Task: estimate the r²SCAN+rVV10 result for the etch step (*N)2SiCl2 + HCl(g) → (*N)SiCl3 + *NH (HCl breaking the Si-N back bond; once the site has reacted with 1 HCl; the site also has a dative bond to *NH2) on (0001)-oriented β-Si3N4 capped with Cl and NH at respective areal densities of 6.0 and 6.0 per nm² (1.50 nm² cell) (remark: other bonds change too; the saddle covers only a later part of the step; charges from the smooth valence density).
Answer: transition-state Bader charge q of the reacting nitrogen atom -2.19 e, transition-state Bader charge q of the reacting silicon atom 2.92 e, transition-state Bader charge q of the reacting chlorine atom -0.43 e and transition-state Bader charge q of the reacting hydrogen atom 0.37 e

Task: estimate the r²SCAN+rVV10 result for the reaction GaCl(g) + H* → GaHCl* (insertion in a surface bond) at a surface N atom on H-covered GaN(000-1) (H on three top atoms in four, 1.05 nm² cell).
Answer: transition-state Bader charge of the reacting N atom -1.55 e, transition-state Bader charge of the reacting H atom -0.05 e and transition-state Bader charge of the reacting Ga atom 1.09 e